ωB97M-V with measured sublimation enthalpies and rev-vdW-DF2's formation energy of the solid run on reaction Ti(N(CH3)2)4(g) + 6 Al(CH3)2Cl(g) + 5/2 H2(g) → Al3Ti(s) + 3 Al(CH3)Cl2(g) + 4 CH3NCH2(g) + 9 CH4(g) (remark: this method missed its lab check) finished: reaction enthalpy at 298 K = -0.65 eV
ωB97M(2) with measured sublimation enthalpies run on reaction W((CH3)3CN)2(N(CH3)2)2(g) + 6 O2(g) → W(s) + 12 CO(g) + 15 H2(g) + 2 N2(g) (remark: the same calculation in ωB97M-V missed its lab check) finished: reaction enthalpy at 298 K = -10.53 eV
ωB97M-V with measured sublimation enthalpies run on reaction Mo((CH3)3CN)2Cl2(g) + SiH4(g) → Mo(s) + 2 CH3C(CH2)CH3(g) + SiCl2(g) + 3 H2(g) + N2(g) (remark: this method missed its lab check) finished: reaction enthalpy at 298 K = 0.65 eV
ωB97M-V with measured sublimation enthalpies and rev-vdW-DF2's formation energy of the solid run on reaction Ti(CH3)2Cp2(g) + SiH4(g) → TiSi(s) + 16/7 CpH(g) + 2 H2(g) + 4/7 CH4(g) (remark: this method missed its lab check) finished: reaction enthalpy at 298 K = -0.01 eV
ωB97M-V with measured sublimation enthalpies run on reaction Co(Me-amd)2(g) + 1/2 (CH3)2NNH2(g) → Co(s) + 9/2 C2H4(g) + 11/6 N2(g) + 4/3 NH3(g), Me-amd: N,N'-dimethylacetamidinate (remark: this method missed its lab check) finished: reaction enthalpy at 298 K = 0.13 eV
ωB97M(2) with measured sublimation enthalpies and rev-vdW-DF2's formation energy of the solid run on the reaction Ru(acac)2(CO)2(g) + 4 Al(CH3)2Cl(g) + 2 H2(g) → RuAl2(s) + 2 Al(CH3)Cl2(g) + CH3CCC(CH3)O(g) + CH3CHO(g) + CH3CCH(g) + 2 CO(g) + 6 CH3(g) + 2 H2O(g), acac: acetylacetonate (remark: the same calculation in ωB97M-V missed its lab check) finished: reaction enthalpy at 298 K = 13.87 eV
CCSD(T) with measured sublimation enthalpies and rev-vdW-DF2's formation energy of the solid run on reaction 6 Al(CH3)3(g) + 1/2 [ScCl3]2(g) → Al3Sc(s) + 3 AlCl(g) + 18 CH3(g) finished: reaction enthalpy at 298 K = 35.25 eV
CCSD(T) with measured sublimation enthalpies and rev-vdW-DF2's formation energy of the solid run on overall reaction 4 TiF4(g) + 6 SiH2Cl2(g) → TiSi2(s) + 3 TiCl4(g) + 4 SiF4(g) + 6 H2(g) finished: reaction enthalpy at 298 K = -7.16 eV
ωB97M(2) with measured sublimation enthalpies run on reaction Pt(CH2CHCH2)2(g) + 1/2 O2(g) → Pt(s) + 2 CH2CCH2(g) + H2O(g) (remark: the same calculation in ωB97M-V missed its lab check) finished: reaction enthalpy at 298 K = -0.65 eV
ωB97M-V with measured sublimation enthalpies and rev-vdW-DF2's formation energy of the solid run on reaction Ni(acac)2(g) + 2 SiH2Cl2(g) → NiSi(s) + 2 Hacac(g) + SiCl2(g) + 2 HCl(g), Hacac: acetylacetone (enol), acac: acetylacetonate (remark: this method missed its lab check) finished: reaction enthalpy at 298 K = 1.26 eV
CCSD(T) with measured sublimation enthalpies and rev-vdW-DF2's formation energy of the solid run on reaction Al(CH3CH(CH2)CH3)3(g) + Ru(tmm)(CO)3(g) → RuAl(s) + 3 CH3C(CH2)CH3(g) + 4/3 CH3CCH(g) + 3 CO(g) + 11/6 H2(g), tmm: trimethylenemethane finished: reaction enthalpy at 298 K = 3.84 eV
ωB97M(2) with measured sublimation enthalpies and rev-vdW-DF2's formation energy of the solid run on reaction MoH2Cp2(g) + 2/3 Si3H8(g) → MoSi2(s) + 2 CpH(g) + 8/3 H2(g) (remark: the same calculation in ωB97M-V missed its lab check) finished: reaction enthalpy at 298 K = -1.74 eV